{"formula": "cubic PdAl2", "sg": "Fm-3m", "xc": "EAM (force field)", "remark": "without LO-TO splitting", "highest zone-center phonon [cm-1]": 210}
{"formula": "monoclinic Mo2Ru3Co", "sg": "Cm", "case": "+1.6% uniaxial deformation along [010]", "xc": "SevenNet-l3i5 (machine-learned potential)", "energy relative to the unstrained cell [meV/atom]": 1.723, "uniaxial stress, positive in tension [GPa]": 2.303}
{"formula": "tetragonal Sr2TiSnO6", "sg": "I4/m", "xc": "PBE", "formation energy [eV/atom]": -2.69}
{"formula": "AgInI2", "case": "two-dimensional crystal, uniaxial ε = -1.6% along the shortest lattice translation", "xc": "HSE06@PBE", "calculated band gap [eV]": 2.71}
{"formula": "2H-MoTe2", "sg": "P6_3/mmc", "case": "0.5 GPa", "xc": "r²SCAN+rVV10", "hole mass (harmonic mean over directions) [m_e]": 1.325}
{"formula": "monoclinic SnGe3S4", "sg": "Pm", "xc": "LAK", "hole mass (harmonic mean over directions) [m_e]": 0.496}
{"formula": "tetragonal Mn3Co3Sn2", "sg": "P-4m2", "xc": "PBEsol", "density [g/cm³]": 9.009, "mean distance to the nearest neighbour [Å]": 2.634, "lattice constant a [Å]": 3.725, "lattice constant c [Å]": 7.692, "mean distance from the Sn site to its 12 nearest neighbours [Å]": 2.663}
{"formula": "tetragonal La2ScAlO6", "sg": "I4/m", "xc": "MACE-MPA-0 (machine-learned potential)", "remark": "without LO-TO splitting", "highest zone-center phonon [cm-1]": 697}
{"formula": "CuTe", "case": "two-dimensional crystal, +1.5% in-plane biaxial strain", "xc": "PET-OMat-S (machine-learned potential)", "energy relative to the unstrained cell [meV/atom]": 4.246, "mean in-plane stress, positive in tension [N/m]": 1.303}
{"formula": "tetragonal TiZrC2", "sg": "P4/mmm", "xc": "r²SCAN", "elastic constant C33 [GPa]": 492.9, "elastic constant C44 [GPa]": 172.4, "Poisson's ratio (Hill average)": 0.203, "longitudinal speed of sound in a polycrystal [km/s]": 9.042, "transverse speed of sound in a polycrystal [km/s]": 5.519, "elastic Debye temperature [K]": 798.9}
{"formula": "cubic CsPbCl3", "xc": "PET-OMat-S (machine-learned potential)", "bulk modulus [GPa]": 22, "measured": "bulk modulus = 20.5 GPa (cubic perovskite, single crystal, 323 K, adiabatic, Hill average from single-crystal elastic constants, ultrasonic pulse)"}
{"formula": "monoclinic MgBiSbSe4", "sg": "C2/m", "case": "-1% uniaxial deformation along [100]", "xc": "MACE-MPA-0+D3(BJ) (machine-learned potential)", "energy relative to the unstrained cell [meV/atom]": 0.348, "uniaxial stress, positive in tension [GPa]": -0.432}
{"formula": "cubic KFe2S6", "sg": "Fd-3m", "case": "at the lattice parameters of KOs2S6", "xc": "PBE", "mean distance to the nearest neighbour [Å]": 2.454, "mean distance from the Fe site to its 6 nearest neighbours [Å]": 2.312}
{"formula": "rhombohedral AgZn5AlSn", "sg": "R3m", "xc": "PET-OMat-S (machine-learned potential)", "formation energy [eV/atom]": 0.08}
{"formula": "BiSbSe3", "sg": "Cm", "case": "at 1.5 GPa", "xc": "PBE+D3(BJ)", "calculated band gap [eV]": 0.00}
{"formula": "Mn2FeCo", "sg": "Pmmm", "xc": "PBE", "magnetic moment [μB/atom]": 1.63}
{"formula": "tetragonal CaCdO2", "sg": "P4/mmm", "case": "+3.6% (001) biaxial strain", "xc": "LAK", "remark": "without LO-TO splitting", "highest zone-center phonon [cm-1]": 440}
{"formula": "rhombohedral CoPd", "sg": "R-3m", "case": "+0.75% uniaxial deformation along [0001]", "xc": "PET-OMat-S (machine-learned potential)", "energy relative to the unstrained cell [meV/atom]": 0.622, "uniaxial stress, positive in tension [GPa]": 1.963}
{"formula": "hexagonal BaVS3", "sg": "P6_3/mmc", "case": "at the lattice parameters of BaZrS3", "xc": "PBE", "mean distance to the nearest neighbour [Å]": 2.640, "mean distance from the V site to its 6 nearest neighbours [Å]": 2.435}
{"formula": "WTiO4", "sg": "P-421m", "case": "+4.5% biaxial strain in the (001) plane", "xc": "PBEsol", "lattice constant a [Å]": 4.977, "lattice constant c [Å]": 5.515, "density [g/cm³]": 7.190, "mean distance to the nearest neighbour [Å]": 1.987, "shortest distance from O to its first shell of neighbours [Å]": 1.978, "longest distance from O to its first shell of neighbours [Å]": 2.112}
{"formula": "tetragonal CaCu2Ge2", "sg": "I4/mmm", "xc": "WC", "density of states within about 0.2 eV of the Fermi level [states/eV per atom]": 0.307}
{"formula": "trigonal Sn5Si2C", "sg": "P3m1", "xc": "SCAN", "density of states within about 0.2 eV of the Fermi level [states/eV per atom]": 0.294}
{"formula": "GaSe", "case": "sheet", "xc": "HSE06@PBE", "calculated band gap [eV]": 2.52}
{"formula": "Ga5As3Sb2", "sg": "R3m", "case": "-0.5% biaxial strain in the (0001) plane", "xc": "PBE", "energy relative to the unstrained cell [meV/atom]": 0.574, "mean in-plane stress, positive in tension [GPa]": -0.613}
{"formula": "MgCdSn2O6", "sg": "R3", "xc": "SevenNet-l3i5 (machine-learned potential)", "volume [Å³/atom]": 12.6}
{"formula": "orthorhombic MnCoPdNi", "sg": "Pmmm", "case": "+0.5% (001) biaxial strain", "xc": "LDA", "remark": "doubtful", "mean Fermi velocity [10⁵ m/s]": 2.220}
{"formula": "L11 CuNi", "sg": "R-3m", "xc": "revTPSS", "volume [Å³/atom]": 10.7}
{"formula": "WSeTe", "case": "two-dimensional crystal, in-plane uniaxial ε = +2%, ⊥ shortest lattice translation", "xc": "HSE06", "electron affinity [eV]": 3.30}
{"formula": "tetragonal TiNiSi2", "sg": "P4/mmm", "xc": "WC", "density of states within about 0.2 eV of the Fermi level [states/eV per atom]": 0.475, "mean Fermi velocity [10⁵ m/s]": 4.324}
{"formula": "Sr3Zr2S4Te3", "sg": "I4mm", "xc": "MACE-MPA-0 (machine-learned potential)", "lowest optical phonon at the zone centre (negative if imaginary) [cm⁻¹]": -27.25}
{"formula": "trigonal Te", "sg": "P3121", "xc": "HSE06@PBE", "calculated band gap [eV]": 0.55, "measured": "band gap = 0.34 eV (crystalline Te)"}
{"formula": "Sn3Ge3N8", "sg": "Pm", "xc": "PBEsol", "volume [Å³/atom]": 14.3}